UTcNi2 in P4/mmm by r2SCAN meta-GGA -> position of the reflectivity dip 580 nm, R_min at the reflectivity dip 55 %
CaMgPt intermetallic in P-62m, No. 189 by r2SCAN meta-GGA -> position of the reflectivity dip 410 nm, R_min at the reflectivity dip 40 %
Be in P63/mmc by r2SCAN meta-GGA -> position of the reflectivity dip 400 nm, R_min at the reflectivity dip 48 %
EuZnPH in P63mc by r2SCAN meta-GGA -> position of the reflectivity dip 690 nm, R_min at the reflectivity dip 23 %
RbCuScSe3 (rubidium copper scandium selenide) in Cmcm, No. 63 by r2SCAN+rVV10 -> position of the reflectivity dip 650 nm, R_min at the reflectivity dip 12 %
AcAg4Cd2 intermetallic in I4/mmm, No. 139 by r2SCAN meta-GGA -> position of the reflectivity dip 500 nm, R_min at the reflectivity dip 52 %
ScMn2Si2 (scandium manganese silicide) in I4/mmm, No. 139 by r2SCAN meta-GGA -> position of the reflectivity dip 500 nm, R_min at the reflectivity dip 46 %
LuRuH4 (lutetium ruthenium hydride) in Ama2, No. 40 by r2SCAN meta-GGA -> position of the reflectivity dip 530 nm, R_min at the reflectivity dip 28 %
Fe2CoAl intermetallic in F-43m, No. 216 by r2SCAN meta-GGA -> position of the reflectivity dip 460 nm, R_min at the reflectivity dip 51 %
Sc4Pd2Pt3 intermetallic in C2/m, No. 12 by r2SCAN meta-GGA -> position of the reflectivity dip 440 nm, R_min at the reflectivity dip 37 %
YAg2Zn10 intermetallic in Fmmm, No. 69 by r2SCAN meta-GGA -> position of the reflectivity dip 590 nm, R_min at the reflectivity dip 61 %
La3BiO2 (lanthanum bismuth oxide) in I4/mmm, No. 139 by r2SCAN meta-GGA -> position of the reflectivity dip 680 nm, R_min at the reflectivity dip 15 %